Simulation summary

[LDA] Cu4Si2Te3Se3 in P1 (remark: doubtful: it includes the strain energy of another functional's geometry): formation energy referenced to the Cc phases of Cu2SiSe3 and Cu2SiTe3 = 14.05 meV atom⁻¹